First-principles data

| Compound | Symmetry | System | Method | Remark | Result |
|---|---|---|---|---|---|
| interstitial W in amorphous WN | - | initially placed in the largest voids and relaxed, averaged over sites | r2SCAN | a learned potential made the glass | Bader partial charge of tungsten at the transition state of the lowest-activation-energy hop 1.63 e; atomic volume of W from Bader analysis, saddle point of the easiest hop 13.5 Å³; magnetic moment of W at the saddle point of the lowest-barrier hop 0.0 μ_B; nearest-neighbor distance of W at the saddle point of the lowest-barrier hop 1.94 angstrom |
| Si3N4 | - | lattice N atom given an initial recoil energy, β-Si3N4 structure type, one 17.2 eV recoil event along [0.03 -0.27 0.24 1] from a site on a threefold rotation axis with 3-fold silicon coordination, directed 41° away from a bonded neighbour, nitrogen atom 2.7 Å ahead lying 0.9 Å off the initial line of flight, 182-atom supercell at 0 K | r2SCAN molecular dynamics | - | PKA displacement magnitude Δr(t = 27.54 fs) 1.81 angstrom; PKA displacement magnitude Δr(t = 38.78 fs) 2.07 angstrom; PKA displacement magnitude Δr(t = 59.83 fs) 2.14 angstrom; PKA displacement magnitude Δr(t = 87.72 fs) 1.96 angstrom; PKA displacement magnitude Δr(t = 129.83 fs) 1.82 angstrom; PKA displacement magnitude Δr(t = 195.26 fs) 2.24 angstrom |
| elementary step cyclo[C(CC)CCC(CH)CHCH]* + O* -> cyclo[C(C)CCC(CC)CHCH]* + OH* on the Ru(10-15) surface | - | - | rev-vdW-DF2 | this method missed its lab check | activation energy Ea (reference: reactants adsorbed separately) 1.77 eV |
| amorphous In-Ga oxide (In:Ga = 1:1) | - | O atom (bonded to 3 In and 1 Ga; to 4 In and 1 Ga without the defect; 3.08 Å from the defect) at an O vacancy (charge 0; the missing O was bonded to 4 In; nearest metals In at 1.7 Å, In at 2.1 Å, In at 2.5 Å, In at 2.6 Å and Ga at 3.8 Å) | r2SCAN | such values missed their lab check; a learned potential made the glass; includes a lasting rearrangement of the glass; the sign means little, as η is near 1 | C_Q (e²qQ/h) of ¹⁷O 1.50 MHz; quadrupolar asymmetry parameter ηQ 0.97 |
| In(NH2)2⁻ formation through loss of neutral NH2 in DEA to gaseous In(NH2)3 | - | - | CCSD(T)//ωB97X-D3(BJ) | not checked against measurements | thermodynamic energy threshold E_thr at 0 K 1.21 eV |
| Zr-doped InGaZnO4 (R3m, 6.25% of Zn sites, 7.7×10²⁰ cm⁻³) | - | non-SOC calculation, crystal with distinct Ga and Zn layers, ordered array of charge-neutral dopants, undoped lattice constants from r2SCAN | TASK on r2SCAN geometries | the same calculation in HSE06 missed its lab check | Burstein–Moss shift of the undoped host at the same electron concentration in the rigid-band approximation 1.362 eV; optical mass m_opt of the unperturbed host bands filled to the same electron concentration 0.507 m0; bare plasma energy for the same number of electrons in the rigid bands of the undoped host 2.04 eV |
| hydroxylated α-cristobalite SiO2(101) (single silanols, 4.9 OH/nm²) | - | C atom (in C6H18N3Si; bonded to 3 H and N; one of 6 alike) of the adsorbed product of the step O-H* + SiH(NMe2)3 → O-Si(NMe2)3* + H2, surface coverage 0.61 nm⁻² | r2SCAN on r2SCAN+rVV10 geometries | the product may have lower forms | C Bader charge (ground state) 0.42 e; Bader charge on C in the core-hole state, including the charge of the hole -0.72 e; increase in the adsorbate's Bader electron population with the core hole (an overestimate of the charge transfer) 0.06; max–min spread in initial-state C 1s chemical shifts among like atoms 0.31 eV |
| TaC | Fm-3m | oxygen atoms randomly occupying carbon lattice sites, defect-to-lattice-site ratio 2.9:100, corresponding to 6% of the carbon positions | r2SCAN on PBEsol geometries | - | electronic density of states at the Fermi energy, N(EF) 0.30 states/(eV atom) |
| gas-phase dissociation SnH2Ph → SnH2 + Ph | - | - | CCSD(T)//ωB97X-D3(BJ) | not checked against measurements | D_0 2.19 eV |
| OH-terminated amorphous Al2O3 (7.2 OH nm⁻²) | - | reaction O-H* + GaCl3 → O-GaCl2* + HCl at a full inhibitor layer of (dimethylamino)trimethylsilane (bound by SiMe3(NMe2) + H* → SiC3H9* + C2H7N; 2.7 per nm²), less one molecule per cell,, cell footprint 1.11 nm², gas pressure set to 10 Pa | transition-state theory on HSE06-D3(BJ)//r2SCAN+rVV10 | not checked against measurements; from a constrained structure, not a true saddle; one patch of a glass that a learned potential made; the slab has a lower form; the true top may be higher; with estimated vibrations | Arrhenius activation energy of the reaction from the adsorbed state at 250 °C 1.35 eV; log10[k(250 °C)/s⁻¹] for the adsorbed precursor state reacting 0.1; log10 of the reaction probability per surface collision at 250 °C 0.0 |
| the gas-phase reaction GeCl3(acac) → GeCl2(acac) + Cl | - | acac: acetylacetonato | ωB97M(2)//PBE0-D3(BJ) | - | bond-breaking enthalpy at 298 K 344.3 kJ/mol |
| the reaction MoCl* → Mo* + Cl* on Mo(110) precovered with 6.2 I per nm² | - | 1.12 nm² cell | harmonic transition-state theory on optB88-vdW//rev-vdW-DF2 | the same calculation in rev-vdW-DF2 missed its lab check on clean surfaces' barriers; the barrier may be too high, as the path starts above the reactants' lowest state | log10 of the forward rate coefficient in s⁻¹ at 200 °C 5.0; log10 of the forward rate coefficient in s⁻¹ at 300 °C 6.2; log10 of the forward rate coefficient in s⁻¹ at 400 °C 7.1; log10 of the reverse reaction rate per site in s⁻¹ at unit coverages and 300 °C 4.4 |
| gas-phase oxidative addition of HCl to RhCl(PF3) to form RhHCl2(PF3) | - | - | PW6B95-D3(BJ)//ωB97X-D3(BJ) | the same calculation in ωB97M-V missed its lab check on transition metals' reaction enthalpies | 298 K reaction enthalpy -111.9 kJ/mol |
| a-InGaZnO (In:Ga:Zn = 1:1:4) | - | O atom (bonded to 1 Ga and 3 Zn; 2.54 Å from the defect) at an O vacancy (charge +2; the missing O was bonded to 1 In and 3 Zn; nearest metals Zn at 2.4 Å, Zn at 2.4 Å, Zn at 2.4 Å, In at 2.6 Å and Zn at 3.1 Å) | HSE06 on r2SCAN geometries | such values missed their lab check; a learned potential made the glass; includes a lasting rearrangement of the glass | C_Q (e²qQ/h) of ¹⁷O 1.46 MHz |
| bixbyite In2O3 | - | gold-for-indium substitution (AuIn), In(S6) site, q = +2 | HSE06 | - | nearest-neighbor Au–O distance (6 O atoms) 2.01 angstrom; k_stretch(Au–O) for the 6 nearest O atoms 12.3 eV/Å² |
| a-InGaZnO (In:Ga:Zn = 1:3:2) | - | In atom (neighbours O at 2.04, 2.09, 2.10, 2.19 and 2.28 Å; nearest metal Ga at 3.10 Å; 5.02 Å from the defect) at an O vacancy holding one H (charge 0; as H on metal; the missing O was bonded to 3 Ga; nearest metals Ga at 1.8 Å, Ga at 1.8 Å, Ga at 2.0 Å, Ga at 3.5 Å and Zn at 3.5 Å) | r2SCAN | a learned potential made the glass; it may ionize in a larger cell; this form is never the stable one in HSE06 | s-channel spin population in the atom's projector augmented-wave sphere 0.007 electrons; l = 1 projected spin population in the atom's PAW augmentation sphere 0.003 electrons; local d spin magnetization in the PAW sphere 0.001 electrons |
| C16 CuAl2 | - | hafnium-for-aluminum substitution (HfAl) | RPBE | not checked against measurements | relaxation volume ΔV_rel 5.3 Å³; slope of the defect formation energy versus biaxial strain in the (001) plane (tensile positive) 16 meV/%; formation energy change per unit tensile strain under [100] uniaxial stress 5 meV/% |
| second intermediate in the aqueous cleavage of the Si-N bond of Si(OH)2-NH in the ring Si(OH)2NH(SiH2NH)3 (a cluster model of silicon nitride) by water (helped by H3PO4) | - | 3 further explicit waters, etchant at 1 mol/L, associative path; at this point: adduct | B3LYP-D4/C-PCM | - | d(Si–N) for the bond to the leaving group 2.042 angstrom |
| *MoBr4 → *MoBr3 + *Br on Mo3Si(110) (Si-terminated) | - | - | harmonic transition-state theory on RPBE//rev-vdW-DF2 | it probably has a faster way to split | log10 of the forward rate coefficient in s⁻¹ at 200 °C 9.5; log10 of the forward rate coefficient in s⁻¹ at 300 °C 10.0; log10 of the forward rate coefficient in s⁻¹ at 400 °C 10.4; log10 of the reverse reaction rate per site in s⁻¹ at unit coverages and 300 °C 4.9; log10 of the reactive sticking probability at 300 °C 0.0 |
| P21/c ZrO2 with N substituting on 3.12% of anion sites, charge-balanced by O vacancies at 1.56% site concentration | - | epitaxially matched to polar-phase (111) at -2% in-plane biaxial strain, oriented to minimize its own energy, Zr32O61N2 cell | r2SCAN+rVV10 | the monoclinic phase is strongly distorted | volume per cation 34.78 Å³; σ∥ (mean in-plane stress, tensile positive) -2.5 GPa |
| zinc blende AlAs | F-43m | carbon-for-arsenic substitution adjacent to a hydrogen interstitial (C_{As}–H_{i}), most stable geometry for each charge state | r2SCAN | not checked against measurements | relaxation volume at charge -2, Fermi level at the top of the valence band -24.6 Å³; relaxation volume in charge state -2 with the Fermi level at the conduction band minimum -18.3 Å³; (dE_f/dε_∥)_min over orientations, (001) biaxial strain, tension positive, q = -2, EF = E_VBM 111 meV/%; upper bound over defect orientations of the formation energy change per unit tensile biaxial strain in the (001) plane, charge -2, Fermi level at VBM 128 meV/%; lowest slope of formation energy vs. tensile strain among defect orientations, uniaxial stress along [110], charge -2, Fermi level at the valence band maximum 49 meV/%; maximum strain derivative of the defect formation energy over orientations, uniaxial tension along [110], charge state -2, Fermi level at the VBM 63 meV/% |
| c-Si | - | substitutional indium dopant (InSi), charge 0, spin 1/2, about Cs symmetry, nucleus: Si with 4 Si at 2.33 to 2.36 Å, 2.33 Å from the atom with the most spin | HSE06 | the cell is far too small for this state; the isotropic part lacks core polarization | smallest-magnitude principal value of the ²⁹Si hyperfine tensor -0.29 MHz; intermediate-magnitude principal value of the ²⁹Si hyperfine tensor 6.60 MHz; largest-magnitude principal value of the ²⁹Si hyperfine tensor 7.30 MHz |
| P substituting for one Rh atom at a depth of 4.3 Å in Al/Rh-terminated RhAl(110) | - | - | rev-vdW-DF2 | this method missed its lab check on pure metals | energy change on replacing one rhodium atom with phosphorus drawn from gaseous PH3 less 3/2 H2, the removed atom going to solid rhodium 3.15 eV |
| SiH3(NiPr2) on clean CoSi2(111) with a Si-Co-Si trilayer termination | - | 0.91 intact molecules per nm² | r2SCAN+rVV10 | at best metastable, as a reacted form is lower in r2SCAN+rVV10 | surface deformation energy 0.04 eV; adsorbate deformation energy 0.15 eV; interaction energy of the deformed adsorbate and surface -0.93 eV; adsorption energy contribution from nonlocal vdW correlation -0.45 eV |